Calculated properties

r²SCAN+rVV10 gives LaCoPdSb2 (P4/nmm) a density of states within about 0.2 eV of the Fermi level of 0.421 states/eV per atom. SevenNet-0 (machine-learned potential) gives orthorhombic MgZrNi2(010) surface (Amm2) (d_slab = 6.7 Å) a surface energy of 1.6 J/m². DFT-r2SCAN predicts that orthorhombic LaNiSnSi(001) surface (Cmcm) (d_slab = 8.6 Å) has a mean distance to the nearest neighbour of 2.575 Å, a distance between the film's outermost nuclei of 7.225 Å and a shortest distance between two atoms of 2.247 Å. PET-MAD-S 1.6 (machine-learned potential) gives monoclinic BaZn2Al2Ga3 (Cm) a bulk modulus of 56 GPa.